otherwise bare Ge(001)-2×1 with one C atom paired with the first atom in its dimer, reaction H* + H* → H2(g) (recombinative desorption) at neighbouring atoms of two dimers in one row (Ge-H and Ge-H), periodic surface cell, 2.56 nm² by r²SCAN+rVV10 (remark: this method missed its lab check on barriers; a spin crossing wasn't calculated) → activation barrier 1.64 eV
otherwise clean Ge(001) surface in its 2×1 reconstruction under −3.0% in-plane strain, reaction Cl* + H* → HCl(g) (recombinative desorption) at the two atoms of one dimer (Ge-Cl and Ge-H), periodic surface cell, 2.41 nm² by r²SCAN+rVV10 (remark: this method missed its lab check on barriers) → activation barrier 1.64 eV, reverse barrier from the adsorbed products 0.05 eV, overall activation energy, largest rise from any state to a later one, with desorption included 1.91 eV
Cu(100) with a terrace Cl density of 3.9 per nm², etch step *CuCl + *Cl → CuCl2(g) (the Cu is an adatom, and takes Cl from the terrace), 1.01 nm^2 surface supercell by r²SCAN+rVV10 (remark: not checked against measurements; a higher saddle may lie on the way) → activation barrier 0.19 eV, reverse barrier from the adsorbed products 0.27 eV
clean Ru(0001) surface, reaction Hf(NMe2)4 → C8H23HfN4* + H* (by C-H scission; Hf(NMe2)4 = tetrakis(dimethylamido)hafnium) at a full inhibitor layer of CF3COOH (bound by CF3COOH → C2O2F3* + ½ H2; 6.3 per nm²), less one molecule per cell,, simulation cell cross-section 1.57 nm² by rev-vdW-DF2//r²SCAN+rVV10 (remark: not checked against measurements; the adsorbed precursor is ionized, so this holds only at about one per cell) → activation barrier from the adsorbed state 1.40 eV
fluorinated α-Al2O3(0001) with 10.2 F/nm², ligand transfer F* + SiCl4 → Cl* + SiFCl3, which hands Cl to a top Al atom (originally bonded to 2 O and 2 F), 1.37 nm^2 surface supercell by ωB97M-V//r²SCAN+rVV10 (remark: r2SCAN+rVV10 missed its lab check on barriers; the starting site has a lower form) → activation energy from the adsorbed state 0.51 eV, TS energy relative to separated reactants 0.11 eV, reverse barrier from the adsorbed products 1.00 eV, overall energy barrier, desorption included (largest energy rise from any state to any later state) 0.54 eV
(2×1)-reconstructed Si0.5Ge0.5(100) with each dimer atom capped by one Cl, reaction Cl* + Si2H6 → SiH3* + SiH3Cl, simulation cell cross-section 1.22 nm² by r²SCAN+rVV10 (remark: this method missed its lab check on barriers; a lower, reacted state exists; one random arrangement of the alloy) → activation barrier from the adsorbed state 1.76 eV
uncovered In0.5Ga0.5As (110) crystal face, etch step HF(g) → F (on 1 In) + H (on 1 As) (HF splitting its H-F bond, starting over In and As), supercell cross-section 1.46 nm² by HSE06-D3(BJ)//r²SCAN+rVV10 (remark: not checked against measurements; the alloy is an ordered stand-in) → activation energy from the adsorbed state 0.46 eV, barrier height relative to the separated reactants -0.09 eV, ΔE‡_rev 0.31 eV
chlorine-covered silicon (001)-2×1 surface containing rebonded SB steps, reaction H2(g) + Cl* → H* + HCl(g) (exchange with a surface group; the two bonds swap partners) at a surface Si atom that is rebonded to a step, periodic surface cell, 4.73 nm² by HSE06-D3(BJ)//r²SCAN+rVV10 (remark: not checked against measurements) → activation energy from the adsorbed state 2.00 eV, transition state energy with respect to the isolated reactants 1.89 eV, reverse barrier from the adsorbed products 1.12 eV